First-principles data

film of H-phase Ti2AlN(0001) on orthorhombic BaCO3(100); r²SCAN+rVV10 with HSE06 band edges (remark: this method failed a lab check: a barrier's change between two metals on one substrate); barrier height Φ_Bn: 2.05 eV; barrier height Φ_Bp: 4.22 eV
hexagonal SrP(10-10) on a tetragonal Rb2HgO2(001) substrate; r²SCAN+rVV10 with HSE06 band edges; VBO (SrP relative to Rb2HgO2): 3.07 eV; CBO (SrP relative to Rb2HgO2): 0.808 eV
rhombohedral InF3(01-12) grown on monoclinic Sb2AsS2(20-1); r²SCAN+rVV10; W_sep: 0.272 J m-2; shortest interatomic distance across the interface: 2.54 Å; dipole-induced potential shift at the interface: 1.03 eV
hexagonal V2AlC(10-10) grown on orthorhombic LaAsTe(101); r²SCAN+rVV10; shortest interatomic distance across the interface: 2.40 Å; dipole-induced potential shift at the interface: 0.467 eV
Si(111)–VGe2 interface; r²SCAN with HSE06 band edges; barrier height Φ_Bn: 0.496 eV; barrier height Φ_Bp: 0.623 eV
pyrite-type PdAs2; DFT-r2SCAN; ρ: 7.76 g/cc; energy above the convex hull of competing phases: -97 meV per atom; cohesion energy: 3.62 eV atom⁻¹; density of states at the Fermi energy: 0.15 per eV per atom [lab value: density = 7.935 g/cm³ (pyrite, 298 K)]
Ba2HgIn3 [Cm, No. 8]; the RPA on formation and cohesion (on r²SCAN's orbitals) (remark: from fcc In); RPA-calculated E_form: -0.55 eV atom⁻¹
3C-Ag(110) grown on rhombohedral RbErS2(10-14), fit 3; r²SCAN+rVV10 (remark: this method failed a lab check: work of separation); W_sep: 0.695 J m-2